crystal	symmetry	case	method	remark	result
Co1 In3 Ni2	Cmmm, orthorhombic	lattice fixed to that of Ni2AuIn3	HSE06	-	calculated Eg 0.00 eV
Ag1 Al2 Ba1 Ge1	I4mm, tetragonal	-	HSE06	doubtful: it includes the strain energy of another functional's geometry	ΔEf -0.38 eV/atom
Hf2 Mo1	Cmcm, orthorhombic	lattice fixed to that of Ta2Mo	r2SCAN	-	density of states N(E) averaged over approximately EF ± 0.2 eV 1.098 states/eV per atom
Se2 Sn1 Sr1	Cm, monoclinic	-	LAK	-	hole effective mass (harmonic mean over directions) 0.217 m₀
Li3PS4 (lithium thiophosphate)	I-42m, tetragonal	lattice fixed to that of Li3PSe4	HSE06	-	calculated lowest direct band-gap energy E_dir 3.938 eV
Ag3 Hf1 S4	P-43m, cubic	-	HSE06	without LO-TO splitting	highest optical phonon frequency at Γ 377 cm^-1
C1 V2	P-3m1, trigonal	ε_[0001] = +3%, uniaxial	HSE06	-	density of states N(E) averaged over approximately EF ± 0.2 eV 0.262 states/eV per atom; total energy per atom referenced to zero strain 12.87 meV/atom; tension-positive uniaxial stress 12.18 GPa
ordered CaS0.5Se0.5	R-3m, rhombohedral	ε_[0001] = -1.5%, uniaxial	r2SCAN	-	total energy per atom referenced to zero strain 1.467 meV/atom; tension-positive uniaxial stress -1.214 GPa